{"compound": "α-cristobalite SiO₂(101) with a single-silanol surface concentration of 4.9 × 10¹⁴ cm⁻²", "system": "reaction O-GaEt2* + H2O2 → O-GaEt(OEt)* + H2O (oxidant's insertion; following O-H* + GaEt3 → O-GaEt2* + C2H6; the grafted Ga is bonded to one O and one OH of the surface), 1.63 nm² cell", "method": "r2SCAN+rVV10", "remark": "not checked against measurements; a higher saddle may lie on the way; the saddle covers only a later part of the step", "forward energy barrier from the beginning of the minimum-energy path [eV]": 0.80, "energy of the activated complex with the isolated reactants taken as zero [eV]": -3.74, "overall energy barrier including desorption (largest rise from any state to a subsequent one) [eV]": 0.89}